Computed values

We ran an independent-particle absorption spectrum (r2SCAN, shifted to HSE06's gap) on SrHg(SCN)4 (space group I222) (gap: HSE06, wavelength: 589, thickness: 500) and found that its theoretical absorption onset relative to the band gap is 0.17 eV, its spread in the absorption edge across light polarizations is 0.28 eV, its absorption coefficient at 589 nm is 0.00 per μm, its theoretical maximum solar cell efficiency for a film 500 nm thick is 2.0 %, its refractive index at a wavelength of 589 nm is 2.02 and its birefringence Δn at 589 nm is 0.600.